Within rev-vdW-DF2//r²SCAN+rVV10, the reaction Hf* + DME(g) → Hf(DME)* (DME = 1,2-dimethoxyethane) at a top Hf atom (originally bonded to 6 F) on HfF4 (100) (1.52 nm² cell) (remark: not checked against measurements) is found to have a ligand-uptake reaction energy of -1.56 eV.

The reaction Hf(NMe2)2* + F* + HNMe2(g) → Hf(NMe2)3* + HF(g) at a top Hf atom (originally bonded to 6 F) on HfF4(-111) (1.78 nm² cell) was studied in ωB97M-V//r²SCAN+rVV10 (remark: not checked against measurements; a state may be metastable), where its ligand-uptake reaction energy equals 1.08 eV.

Within r²SCAN+rVV10, the reaction Zr(acac)3* + F* + Sn(acac)2(g) → Zr(acac)4* + SnF(acac)(g) at a top Zr atom (originally bonded to 6 F) on amorphous-state ZrF4 (1.39 nm² cell) (remark: not checked against measurements; a state may be metastable; crowded by its periodic images; one site of one small amorphous model) is found to have a ligand-uptake reaction energy of 0.73 eV.

Within rev-vdW-DF2//r²SCAN+rVV10, the reaction Ni(C2H5)* + F* + Zn(C2H5)2(g) → Ni(C2H5)2* + ZnF(C2H5)(g) at a top Ni atom (originally bonded to 5 F) on NiF2(110) (1.20 nm² cell) (remark: not checked against measurements; electrons also move or pair; its electronic state is in doubt) is found to have a ligand-uptake reaction energy of 0.39 eV.

The reaction Al* + F* + H2(g) → AlH* + HF(g) at a top Al atom (originally bonded to 6 F) on α-AlF3(01-12), six-coordinated site (1.92 nm² cell) was studied in rev-vdW-DF2//r²SCAN+rVV10 (remark: not checked against measurements), where its ligand-uptake reaction energy equals 1.81 eV.

The reaction Ti(HCOO)3* + F* + HCOOH(g) → Ti(HCOO)4* + HF(g) at a top Ti atom (originally bonded to 4 O and 2 F) on fluorinated anatase TiO2(101), with 10.3 F per nm² (1.16 nm² cell) was studied in RPBE//r²SCAN+rVV10 (remark: not checked against measurements), where its ligand-uptake reaction energy equals 0.46 eV.

The reaction Hf(acac)3* + F* + Hacac(g) → Hf(acac)4* + HF(g) at a top Hf atom (originally bonded to 6 F) on amorphous HfOF2 (1.39 nm² cell) was studied in r²SCAN+rVV10 (remark: not checked against measurements; a state may be metastable; crowded by its periodic images; one site of one small amorphous model), where its ligand-uptake reaction energy equals 0.68 eV.

The reaction Cd(CO)* + CO(g) → Cd(CO)2* at a top Cd atom (originally bonded to 7 F) on CdF2(111) (1.50 nm² cell) was studied in HSE06-D3(BJ)//r²SCAN+rVV10 (remark: not checked against measurements; a state may be metastable), where its ligand-uptake reaction energy equals 1.85 eV.

The reaction Zr(Me2amd)2* + F* + H(Me2amd)(g) → Zr(Me2amd)3* + HF(g) (Me2amd = N,N'-dimethylacetamidinate) at a top Zr atom (originally bonded to 6 F; already out on the surface, 6.4 Å from its lattice site) on fluorinated monoclinic ZrO2(-111), with 18.0 F per nm² (in a rebuilt form of the surface, 1.33 nm² cell) was studied in HSE06-D3(BJ)//r²SCAN+rVV10 (remark: not checked against measurements; includes a rearrangement of the surface; the surface has many rebuilt forms, and lower ones may exist; the surface is metastable, as it has a lower form), where its ligand-uptake reaction energy equals 0.49 eV.

Within r²SCAN+rVV10, the reaction Ba* + F* + SiH4(g) → BaH* + SiH3F(g) at a top Ba atom (originally bonded to 7 F) on BaF2(111) (1.48 nm² cell) (remark: not checked against measurements) is found to have a ligand-uptake reaction energy of 1.35 eV.

The reaction Ga(tfac)* + F* + Htfac(g) → Ga(tfac)2* + HF(g) (tfac = trifluoroacetylacetonate) at a top Ga atom (originally bonded to 5 F) on GaF3(01-12) at its fivefold site (2.01 nm² cell) was studied in HSE06-D3(BJ)//r²SCAN+rVV10 (remark: not checked against measurements; a state may be metastable), where its ligand-uptake reaction energy equals 0.61 eV.

Within RPBE//r²SCAN+rVV10, the reaction Pd(NMe3)* + NMe3(g) → Pd(NMe3)2* at a top Pd atom (originally bonded to 4 Cl) on (110) surface of α-PdCl2 (1.55 nm² cell) (remark: not checked against measurements; a state may be metastable) is found to have a ligand-uptake reaction energy of 0.34 eV.

Within RPBE//r²SCAN+rVV10, the reaction Sn(CF3COO)3* + CF3COOH(g) → Sn(CF3COO)4* + H* (on O) at a top Sn atom (originally bonded to 5 O) on (110)-oriented rutile SnO2 with a bare surface (1.29 nm² cell) (remark: not checked against measurements; a state may be metastable; crowded by its periodic images; sensitive to the slab's thickness) is found to have a ligand-uptake reaction energy of 0.31 eV.

The reaction Mg(OiPr)* + iPrOH(g) → Mg(OiPr)2* + H* (on O) at a top Mg atom (originally bonded to 5 O) on pristine MgO(100) surface (1.41 nm² cell) was studied in ωB97M-V//r²SCAN+rVV10 (remark: not checked against measurements; a state may be metastable), where its ligand-uptake reaction energy equals -1.65 eV.

The reaction CuCl2(PMe3)* + PMe3(g) → CuCl2(PMe3)2* at a top Cu atom (originally bonded to 3 O) on pristine CuO(111) surface (1.39 nm² cell) was studied in HSE06-D3(BJ)//r²SCAN+rVV10 (remark: not checked against measurements; a state is an ion pair, not a neutral adsorbed molecule; a state may be metastable; an electron also moves, which the equation doesn't show; r2SCAN+rVV10 distorts this crystal's cell), where its ligand-uptake reaction energy equals -0.61 eV.

Within rev-vdW-DF2//r²SCAN+rVV10, the reaction Cu* + PMe3(g) → Cu(PMe3)* at a top Cu atom (originally bonded to 3 Cl) on CuCl (110) (1.60 nm² cell) (remark: not checked against measurements; the whole slab distorted, so it may not be the real surface) is found to have a ligand-uptake reaction energy of -1.48 eV.